First-principles data

Cu grown on Rh(100) at 330 K with a deposition rate of 0.05 ML/s was studied in PBE hop and exchange barriers with kinetic Monte Carlo, where its proportion of atoms entering the seed by place exchange equals 0.0 %. Within r2SCAN, DyAcSi (Pnma) is found to have a theoretical density of 7.80 g cm⁻³, an E_hull (compound itself excluded from the hull) of 46 meV/atom and a total density of states (TDOS) at E_F of 0.54 per eV per atom.